{"formula": "low-cristobalite SiO₂(101) carrying 4.9 single (Q³) SiOH groups per 100 Å²", "case": "reaction O-SiH(NMe2)2* + OH → O-SiH(NMe2)(OH)* + NMe2 (ligand's substitution by a radical; following O-H* + SiH(NMe2)3 → O-SiH(NMe2)2* + HNMe2; the grafted Si is bonded to one O of the surface), simulation cell of area 1.63 nm²", "xc": "HSE06-D3(BJ)//r2SCAN+rVV10", "remark": "not checked against measurements", "reaction energy (from the separated reactants to the separated products) [eV]": -1.43, "reaction energy (from the separated reactants to the separated products, at the best site found) [eV]": -1.51, "reaction energy (from the separated reactants to the adsorbed products, before desorption) [eV]": -2.17, "desorption energy of the gaseous product [eV]": 0.74}
{"formula": "the reaction SiH3CH3* → SiH2CH3* + H* on Ru/Si-terminated CsCl-type RuSi(110) precovered with 2.1 tmm per nm²", "case": "0.97 nm² cell, tmm: trimethylenemethane", "xc": "optB88-vdW//rev-vdW-DF2", "remark": "not checked against measurements; it may split as it lands", "reaction energy (each species adsorbed separately) [eV]": -0.15}
{"formula": "surface reaction CCHCC(O)CH₂CH₂CC_ads → CH₂C(O)CCHC_ads + CH₂CC_ads over Ir(100)", "xc": "r2SCAN+rVV10//rev-vdW-DF2", "remark": "not checked against measurements", "reaction energy (each species adsorbed separately) [eV]": -0.29}
{"formula": "the reaction SiH2Cl2* → SiH2Cl* + Cl* on Ni/Si-terminated NiSi(111) precovered with 1.7 CH2CHCH2 per nm²", "case": "1.16 nm² cell", "xc": "rev-vdW-DF2", "remark": "not checked against measurements", "reaction energy (each species adsorbed separately) [eV]": -1.41}
{"formula": "the reaction N2O* → NO* + N* on Ru(0001) precovered with 4.9 C2H5 per nm²", "case": "1.02 nm² cell", "xc": "optB88-vdW//rev-vdW-DF2", "remark": "not checked against measurements; the layer has a lower arrangement that the search missed; the search may have missed a lower arrangement of the layer", "reaction energy (each species adsorbed separately) [eV]": -2.21}
{"formula": "the reaction Si2H6* → SiH3SiH2* + H* on Si-terminated tetragonal MoSi2(112) precovered with 2.4 (CH3)3CN per nm²", "case": "1.65 nm² cell", "xc": "optB88-vdW//rev-vdW-DF2", "remark": "not checked against measurements", "reaction energy (each species adsorbed separately) [eV]": -0.78}
{"formula": "amorphous AlN", "case": "reaction Al-N + CH3OH → Al-OCH3 + H-N of one molecule with one Al-N bond, at one 1.87 Å bond picked as typical, with the attacked Al bonded to 4 N, and the leaving N to 3 Al at angles of 110° and 114° to the bond", "xc": "r2SCAN+rVV10", "remark": "this method missed its lab check on reaction energies; a learned potential made the glass; other bonds change too; the search is unsure in glasses with a metal; the molecule splits at another bond first; the attacked bond doesn't fully break", "reaction energy (from the free gas and the empty glass, negative if favourable) [eV]": 4.10}
{"formula": "InGaZnO₄ glass", "case": "reaction Zn-O + H2S → Zn-SH + H-O of one molecule with one Zn-O bond, at one 2 Å bond picked for a low transition state, with the attacked Zn bonded to 4 O, and the leaving O to 1 Ga, 2 Zn and 1 In at angles of 111°, 120° and 122° to the bond", "xc": "r2SCAN on r2SCAN+rVV10 geometries", "remark": "the same calculation in r2SCAN+rVV10 missed its lab check on reaction energies; a learned potential made the glass; other bonds change too; the search is unsure in glasses with a metal; the molecule falls apart with next to no barrier", "reaction energy (from the free gas and the empty glass, negative if favourable) [eV]": 0.74}